Simulation summary

formula	system	functional	remark	distance of closest approach r0 at E = 1 eV [Å]	distance of closest approach r0 at E = 3 eV [Å]	distance of closest approach r0 at E = 10 eV [Å]
isolated system of one neutral iron atom and one neutral platinum atom	lowest electronic state found, head-on collision, by centre-of-mass energy	scalar-relativistic CCSD(T)	not checked against measurements; lacks spin-orbit coupling, which matters here; less sure, as one determinant describes the pair poorly	1.748	1.677	1.526